Computed values

Formula	Symmetry	System	Functional	Theoretical band gap of the bands used [eV]
Cs6MgGe6Si2	Fmm2	temperature: 300, carriers: electrons, doping: 19	r²SCAN's bands with HSE06's correction to the gap (without spin-orbit coupling)	1.87